{"formula": "Fr2YInCl6", "sg": "Fm-3m", "xc": "r2SCAN", "r2SCAN-calculated gap in the absence of spin-orbit effects [eV]": 3.42}
{"formula": "BaGa2Te2S2", "sg": "#66", "xc": "r2SCAN", "r2SCAN-calculated gap in the absence of spin-orbit effects [eV]": 1.63}
{"formula": "C12H16N2O4", "sg": "#2", "xc": "r2SCAN", "r2SCAN-calculated gap in the absence of spin-orbit effects [eV]": 1.90}
{"formula": "Tl2Mo7O22", "sg": "#15", "xc": "r2SCAN", "r2SCAN-calculated gap in the absence of spin-orbit effects [eV]": 2.95}
{"formula": "CaGaIO6", "sg": "#163", "xc": "r2SCAN", "r2SCAN-calculated gap in the absence of spin-orbit effects [eV]": 3.50}
{"formula": "sodium hexafluoroplumbate(IV)", "sg": "#136", "xc": "r2SCAN", "r2SCAN-calculated gap in the absence of spin-orbit effects [eV]": 4.21}
{"formula": "MgSc2HfO6", "sg": "#146", "xc": "r2SCAN", "r2SCAN-calculated gap in the absence of spin-orbit effects [eV]": 5.13}
{"formula": "Ba3W2O9", "sg": "#166", "xc": "r2SCAN", "r2SCAN-calculated gap in the absence of spin-orbit effects [eV]": 3.16}